First-principles data

When MgCd2Y3PtCu2 (Amm2) is calculated with rSCAN (remark: doubtful: it includes the strain energy of another functional's geometry), the alloy formation enthalpy from the P-62m parent compounds Mg3Y3PtCu2 and Cd3Y3PtCu2 is -7.671 meV/atom.